Within r2SCAN+rVV10, a sheet of BiSbTe3 (R3m) (3 layers) (remark: doubtful) is found to have an E_vac − E_CBM of 4.43 eV.